r²SCAN gives tetragonal Be$_{12}$Fe [No. 139] a nearest-neighbour spacing d(Be–Be) of 2.05 Å and a minimum Fe–Be interatomic distance of 2.48 Å.
r²SCAN+rVV10 gives triclinic C$_{18}$H$_{13}$ClN$_{2}$O$_{2}$ [No. 2] a minimum H–O interatomic distance of 0.97 Å, a minimum H–N interatomic distance of 1.05 Å, a minimum C–H interatomic distance of 1.08 Å, a minimum C–O interatomic distance of 1.21 Å, a minimum C–N interatomic distance of 1.33 Å and a nearest-neighbour spacing d(C–C) of 1.38 Å.
r²SCAN gives orthorhombic AlCrB$_{4}$ [No. 71] a nearest-neighbour spacing d(B–B) of 1.71 Å, a minimum Cr–B interatomic distance of 2.32 Å and a minimum Al–B interatomic distance of 2.33 Å.
r²SCAN+rVV10 gives AuSn5Te4 [I4/mmm] a minimum Au–Sn interatomic distance of 2.76 Å and a minimum Sn–Te interatomic distance of 3.09 Å.
r²SCAN+rVV10 gives cubic PtP$_{4}$F$_{12}$ [No. 217] a minimum P–F interatomic distance of 1.56 Å and a minimum Pt–P interatomic distance of 2.22 Å.
r²SCAN gives BaMg8Ag4 [I4/mmm] a nearest-neighbour spacing d(Ag–Ag) of 2.84 Å, a minimum Mg–Ag interatomic distance of 2.90 Å, a nearest-neighbour spacing d(Mg–Mg) of 3.02 Å and a minimum Ba–Mg interatomic distance of 3.52 Å.
r²SCAN predicts that Eu2PdGe [Amm2] has a minimum Pd–Ge interatomic distance of 2.55 Å, a minimum Eu–Ge interatomic distance of 3.08 Å and a minimum Eu–Pd interatomic distance of 3.08 Å.
r²SCAN predicts that tetragonal ZnCu$_{4}$Ca$_{2}$Si$_{3}$ [No. 115] has a minimum Cu–Si interatomic distance of 2.34 Å, a minimum Cu–Zn interatomic distance of 2.42 Å and a minimum Ca–Si interatomic distance of 3.09 Å.
r²SCAN+rVV10 gives monoclinic InSbTe$_{4}$ [No. 12] a minimum In–Te interatomic distance of 2.94 Å and a minimum Sb–Te interatomic distance of 3.03 Å.
r²SCAN predicts that monoclinic Zn$_{3}$Cu$_{6}$Si [No. 11] has a minimum Cu–Si interatomic distance of 2.42 Å and a minimum Cu–Zn interatomic distance of 2.51 Å.
r²SCAN+rVV10 gives triclinic C$_{28}$H$_{24}$Co$_{2}$N$_{6}$O$_{12}$ [No. 2] a minimum H–O interatomic distance of 0.96 Å, a minimum N–H interatomic distance of 1.02 Å, a minimum H–C interatomic distance of 1.08 Å, a minimum C–O interatomic distance of 1.22 Å, a minimum N–C interatomic distance of 1.34 Å and a nearest-neighbour spacing d(C–C) of 1.39 Å.
r²SCAN predicts that trigonal InNbHfC [No. 164] has a minimum Nb–C interatomic distance of 2.21 Å, a minimum Hf–C interatomic distance of 2.25 Å and a minimum Nb–In interatomic distance of 3.05 Å.